First-principles data

* LaAgAl6 (P4/mmm): DFT-PBEsol volume per atom 20.0 Å^3/atom
* Sr2CuInO3S (P4/nmm): SevenNet-0 (machine-learned potential) (remark: without LO-TO splitting) highest Γ-point phonon frequency 602 cm⁻¹
* KCu2VO4 (I-42m): DFT-HSE06 volume per atom 13.1 Å^3/atom
* Cu2Ge (Fm-3m): DFT-HSE06 volume per atom 15.2 Å^3/atom